Calculated properties

Compound	Space group	experimental value	Method	Result
InGa3Sb4	Pmm2	-	SevenNet-0 (machine-learned potential)	arithmetic mean of the Voigt and Reuss shear moduli 14.36 GPa; polycrystalline Young's modulus (Hill) 38.35 GPa; frequency of the highest optical mode at Γ in the computed cell 178.1 cm-1; Voigt-Reuss-Hill Poisson ratio ν_VRH 0.335; Vickers hardness predicted by an empirical model 2.168 GPa; speed of sound (longitudinal, polycrystalline) 3.301 km/s
ZnRuZrSc	F4̄3m	-	MACE-MPA-0 (machine-learned potential)	arithmetic mean of the Voigt and Reuss shear moduli 39.62 GPa; polycrystalline Young's modulus (Hill) 107.0 GPa; c11 169.5 GPa; c12 93.28 GPa; c44 40.65 GPa; Voigt-Reuss-Hill Poisson ratio ν_VRH 0.350
CuMg₂Si₂	P4/mbm	-	PET-OMAD-S (machine-learned potential)	arithmetic mean of the Voigt and Reuss shear moduli 25.02 GPa; polycrystalline Young's modulus (Hill) 67.87 GPa; c11 115.3 GPa; c12 79.15 GPa; c13 52.07 GPa; c33 115.6 GPa
Sn₄STe₃	C2/m	-	PET-OMat-S (machine-learned potential)	arithmetic mean of the Voigt and Reuss shear moduli 21.15 GPa; polycrystalline Young's modulus (Hill) 54.21 GPa; Voigt-Reuss-Hill Poisson ratio ν_VRH 0.281; speed of sound (longitudinal, polycrystalline) 3.401 km/s; polycrystalline shear wave velocity 1.875 km/s; Debye temperature derived from elastic moduli 198.7 K
GaAl4PAs4	Imm2	-	GFN1-xTB (tight binding)	arithmetic mean of the Voigt and Reuss shear moduli 30.21 GPa; polycrystalline Young's modulus (Hill) 78.65 GPa; Voigt-Reuss-Hill Poisson ratio ν_VRH 0.302; Vickers hardness predicted by an empirical model 4.562 GPa; speed of sound (longitudinal, polycrystalline) 5.255 km/s; polycrystalline shear wave velocity 2.801 km/s
AlIn₄N₅	Imm2	-	PET-MAD-S 1.6 (machine-learned potential)	arithmetic mean of the Voigt and Reuss shear moduli 65.80 GPa; polycrystalline Young's modulus (Hill) 172.0 GPa; frequency of the highest optical mode at Γ in the computed cell 684.4 cm-1; Voigt-Reuss-Hill Poisson ratio ν_VRH 0.307; Vickers hardness predicted by an empirical model 9.936 GPa; speed of sound (longitudinal, polycrystalline) 6.072 km/s
palladium	R3̄m	Pd (Fm-3m): Young's modulus 124 GPa (298 K); Pd (cubic, Fm-3m): transverse speed of sound 2.005 km/s (0 K); Pd (fcc, Fm-3m): shear modulus 46.1 GPa, Poisson's ratio 0.39 (298 K, annealed), longitudinal speed of sound 4540 m/s (293 K)	PET-OMAD-S (machine-learned potential)	arithmetic mean of the Voigt and Reuss shear moduli 32.07 GPa; polycrystalline Young's modulus (Hill) 91.26 GPa; E − E_fcc 18.70 meV atom⁻¹; Voigt-Reuss-Hill Poisson ratio ν_VRH 0.423; speed of sound (longitudinal, polycrystalline) 4.450 km/s; polycrystalline shear wave velocity 1.627 km/s
HgCd5Se2Te4	P3m1	-	DFT-PBEsol	arithmetic mean of the Voigt and Reuss shear moduli 13.57 GPa; polycrystalline Young's modulus (Hill) 36.90 GPa; c11 62.66 GPa; c12 37.00 GPa; c13 30.65 GPa; c33 72.10 GPa